Computed values

Crystal	Space group	Case	Functional	Remark	Result
pristine Cu(111)	-	ordered monolayer of the phosphonic acid C6H2F5O3P (R-PO(OH)2 → RPO3H* + ½ H2, R = pentafluorophenyl), grafting density 3.64 molecules/nm², 2 per simulation cell	rev-vdW-DF2	this kind of calculation missed its lab check	monolayer thickness (top atom of the uncoated surface to top atom of the molecules, excluding H) 8.1 Å
the reaction SiF2N(CH3)2* → SiFN(CH3)2* + F* on Si-terminated tetragonal MoSi2(112)	-	-	r2SCAN+rVV10//rev-vdW-DF2	the same calculation in rev-vdW-DF2 missed its lab check	barrier height from the adsorbed reactant to the transition state 0.84 eV
gaseous TiCl(OH)2	-	name: chlorodihydroxotitanium	ωB97M-V//ωB97X-D3(BJ)	not checked against measurements	IP_vert 8.41 eV; adiabatic ionisation energy 8.09 eV; vertical electron affinity (VEA) 0.36 eV
3C-SiC	F-43m	-	rev-vdW-DF2	-	maximum phonon frequency without LO-TO splitting 872 1/cm; zero-point energy 0.108 eV per atom; lattice vibrational entropy at T = 298 K per mol of formula units 17.4 J/(mol K)